Computed values

At the r²SCAN+rVV10 level, rutile-phase TiO2 containing 1 Sr in place of Ti and 2 F in place of O per 8 formula units (lowest-energy configuration found, zero stress, space group Imm2, ideal rutile axes a ≤ b) (remark: not checked against measurements; undoped rutile TiO2 comes out much too soft; includes local shifts around the defects) shows a mean polar displacement of Ti along a of 0.011 Å, a mean polar displacement of Ti along b of 0.011 Å, a mean polar displacement of Ti along c of 0.000 Å and an ionic polarization from formal charges of 4.9 μC/cm².